Computed values

Compound; Symmetry; Case; Method; Remark; Result
Ti₂PtS₆; P3̄m1, trigonal; fixed Hf₂PtS₆ cell; rev-vdW-DF2; -; calculated min. direct gap 0.248 eV
MgZnSe₂; P6̄m2, hexagonal; -; PBEsol+D3(BJ); -; lowest ω_opt(Γ) (< 0 if imaginary) -88.96 cm^-1
BaAu₂BiSb; P2₁/m, monoclinic; -; r²SCAN; -; calculated bandgap energy 0.0 eV
Sc₃Ga; Immm, orthorhombic; -; DFT-LDA; doubtful: it includes the strain energy of another functional's geometry; ΔE_f -0.3 eV/atom